Computed values

* Ti4Ni15Zn in P4/mmm: DFT (r2SCAN) magnetic moment 0.05 Bohr magnetons per atom
* AgPd(CO3)2 in P-1: DFT (r2SCAN) magnetic moment 0.00 Bohr magnetons per atom
* Au2CoY8 in C2/m: DFT (r2SCAN) magnetic moment 0.00 Bohr magnetons per atom
* CaBa2 in Pnma: DFT (r2SCAN) magnetic moment 0.00 Bohr magnetons per atom
* AmZn3As3 in P63/mmc: DFT (r2SCAN) magnetic moment 0.00 Bohr magnetons per atom
* GdTlP4O12 in C2/c: DFT (r2SCAN) magnetic moment 0.39 Bohr magnetons per atom
* Sc2RbBr6 in C2/m: r2SCAN+rVV10 magnetic moment 0.00 Bohr magnetons per atom
* Ru3LaBa4O12 in Cm: DFT (r2SCAN) magnetic moment 0.00 Bohr magnetons per atom
* Ti12Cu9Bi2O36 in P-3: r2SCAN+U magnetic moment 0.00 Bohr magnetons per atom
* CdPu2O8 in C2/m: DFT (r2SCAN) magnetic moment 0.00 Bohr magnetons per atom
* PuCa2NaBr8 in P2/m: r2SCAN+rVV10 magnetic moment 0.42 Bohr magnetons per atom
* Mn8NbZr3 in Cm: DFT (r2SCAN) magnetic moment 0.41 Bohr magnetons per atom
* LaCrGa5 in P4/mmm: DFT (r2SCAN) magnetic moment 0.00 Bohr magnetons per atom
* SrCr2P4O14 in P-1: r2SCAN+U magnetic moment 0.29 Bohr magnetons per atom
* K2PaCl4F2 in C2/m: r2SCAN+rVV10 magnetic moment 0.11 Bohr magnetons per atom
* PuRhSc2O8 in Cmmm: r2SCAN+U magnetic moment 0.00 Bohr magnetons per atom